formula & symmetry & theory & cell volume per atom [A^3/atom] \\
\hline
ZnN6O14 & Fdd2 & r2SCAN+rVV10 & 12 \\
ScNiGe & Pnma & DFT-r2SCAN & 15 \\